{"formula": "CsNa2VSe4", "sg": "I-42m", "xc": "DFT-LDA", "calculated smallest valence-to-conduction band gap at the same k-point [eV]": 0.939}